Computed values

crystal & theory & remark & result \\
\hline
Pd adatom on free-standing monolayer 2H-MoS$_{2}$ & DFT-HSE06 & - & charge state with the lowest formation energy at midgap E$_{F}$ 0.00 e; q of the only stable charge state 0.00 e \\
Re substitutional at the Se site of freestanding single-layer 2H-WSe$_{2}$ & dielectric-dependent range-separated hybrid r²SCAN & - & charge state with the lowest formation energy at midgap E$_{F}$ 0.00 e; upper end of the range of stable charges 1 e; most negative stable charge state -1 e \\
I atom occupying the N lattice site of a freestanding h-BN single layer & dielectric-dependent range-separated hybrid r²SCAN & a further charge may be stable & charge state with the lowest formation energy at midgap E$_{F}$ 0.00 e; upper end of the range of stable charges 2 e; most negative stable charge state -1 e \\
S_Te in free-standing monolayer 2H-MoTe$_{2}$ & rev-vdW-DF2 & - & charge state with the lowest formation energy at midgap E$_{F}$ 0.00 e \\